With hybrid DFT (HSE06), we obtain for interstitial O near the monoclinic HfO2(001)/amorphous SiO2 interface (0.1 Å into the monoclinic HfO2 from interface 1, bonded to 1 O at charge +2, bonded to 2 Si at charge -2, Fermi level at the VBM of monoclinic HfO2, against O2 molecules) (remark: one site in one model; includes a wider rearrangement of the stack; its depth differs with its charge; not checked against measurements) a formation energy (q = -1) of 3.14 eV. Calculations on a Ga atom (bonded to 5 O; 3.53 Å from the defect) at interstitial H (charge -1; as H on metal; nearest metals Ga at 1.5 Å, Ga at 2.2 Å, Ga at 2.6 Å, Ga at 3.2 Å and Ga at 3.3 Å) in amorphous In-Ga-O with In:Ga = 1:5 with LAK on r2SCAN geometries (remark: such values missed their lab check; a learned potential made the glass; usually not the lowest form at this charge) yield a gallium-71 quadrupolar coupling C_Q of -11.8 MHz. With PBEsol on HSE06 geometries, we obtain for Ir_i in 4H-silicon carbide (4H polytype, charge 0, spin 1/2, about C1 symmetry, nucleus: Si with 4 C at 1.80 to 1.89 Å, 5.38 Å from the atom with the most spin) (remark: the isotropic part lacks core polarization) a Fermi-contact hyperfine coupling a for silicon-29 of -14.3 MHz and an anisotropic ²⁹Si hyperfine constant b (A∥ = a + 2b) of -1.46 MHz. Calculations on a Ga atom (bonded to 3 N at 1.97 to 2.00 Å and 1 Ga at 2.66 Å; 1.8 Å from the defect's centre; 3.6 Å into the GaN from the interface at the Ga face (0001) of GaN) at an N vacancy (charge -1; 3.9 Å into the GaN from the interface at the Ga face (0001) of GaN) in a stack of GaN/SiO2 heterostructure formed on the polar surfaces of GaN with r2SCAN ΔSCF on HSE06 geometries (remark: atoms' shifts narrowly missed their lab check; one small model of the interface) yield a Ga 2p CLS vs. the same atom with the defect absent of -0.75 eV. Calculations on Cl on O's site next to Ge on Al's site in alpha-Al2O3 (R-3c) (charge -1, spin 1/2, about C1 symmetry, nucleus: O with 4 Al at 1.87 to 1.99 Å, 2.78 Å from the atom with the most spin, mean of 2 alike) with hybrid DFT (HSE06) yield a p-projected spin magnetization within the atom's PAW sphere of 0.026 electrons. With G0W0@ωB97X-D3(BJ)//ωB97X-D3(BJ), we obtain for gaseous dmae (name: 2-dimethylaminoethoxyl radical) (remark: not checked against measurements) an electron binding energy of occupied level 7, numbered downward from the highest with degenerate levels taken together of 13.4 eV, an electron binding energy of occupied level 8, numbered downward from the highest with degenerate levels taken together of 13.5 eV, an electron binding energy of occupied level 9, numbered downward from the highest with degenerate levels taken together of 13.5 eV, an electron binding energy of occupied level 10, numbered downward from the highest with degenerate levels taken together of 14.0 eV, an electron binding energy of occupied level 11, numbered downward from the highest with degenerate levels taken together of 14.5 eV and an electron binding energy of occupied level 12, numbered downward from the highest with degenerate levels taken together of 15.1 eV. With rev-vdW-DF2, we obtain for CH3CH2OH(a) → CH3CHOH(a) + H(a) on the Mo(110) surface with a preadsorbed chlorine density of 8.9 atoms/nm² (1.12 nm² of surface per periodic cell) (remark: not checked against measurements; the layer rearranges into a higher form than its reference, and a lower one may exist; an adsorbed state may be short-lived) a ΔE_r (each adsorbed species calculated separately) of 1.25 eV. With transition-state theory on r2SCAN+rVV10 with PBEsol's prefactor, we obtain for a single Sn adatom at an A step (with a square microfacet) of Pd(111) (remark: this method missed its lab check on barriers; the slab's magnetism may be an artefact; only a scale, as the barrier is under 3 kT) a hop frequency per pathway on the terrace at 250 °C of 1.2e+11 s⁻¹ and a hop frequency per pathway on the terrace at 400 °C of 2.2e+11 s⁻¹. Calculations on polar orthorhombic Hf0.5Zr0.5O2 (space group 29) with cation-site Sc at 12.5% and compensating O vacancies on 3.12% of the O sublattice ((111) thin film, +2% epitaxial strain, one Hf14Zr14Sc4O62 SQS supercell, lowest unconstrained path found for ferroelectric switching of 32 f.u.) with r2SCAN+rVV10 (remark: not checked against measurements; the polar phase is strongly distorted) yield a ΔE_sw (switching barrier) of 7.8 meV per formula unit. With PW6B95-D3(BJ)//ωB97X-D3(BJ), we obtain for the gas-phase reaction Ru(cyclo[CHCHCHCHN])(EtCp) + SiF(OSiH3)3 → Ru(cyclo[CHCHCHCHN])F + Si(OSiH3)3(cyclo[C(CH2CH3)CHCHCHCH]) (second reactant: a molecular model of a fluoride; surface modeled: silica) (remark: not checked against measurements; the saddle lies below the separated products) an enthalpy of activation at 298 K (singlet pathway, from separated reactants) of 271.5 kJ/mol. With rev-vdW-DF2, we obtain for antiparallel (AP) GaSe-type AlS bilayer, stacked AbbA CbbC from bottom to top (anion positions in capital letters, lowest atomic plane first) (remark: not checked against measurements) an E_VBM − E_vac (top side) of -6.202 eV and a conduction band edge E_c relative to the vacuum level on the upper side of -4.332 eV. Calculations on interstitial H near the interface of Al2O3 on In0.5Ga0.5As(110) (6.0 Å into the amorphous Al2O3 from interface 2, the lower (110) face of In0.5Ga0.5As against Al2O3, bonded to 1 O at charge +1, bonded to 2 Al at charge -1, Fermi level at the VBM of In0.5Ga0.5As, against H2 molecules) with DFT (r2SCAN) (remark: one site in one model; includes a wider rearrangement of the stack; its depth differs with its charge; not checked against measurements) yield a formation energy (q = -1) of 0.25 eV.